DFT results

## Si: the Si(001) surface with 3 Ge and 2 H added, and 1 Si removed, structure e8eda5
PBEsol results
energy relative to the initial configuration: 1.02 eV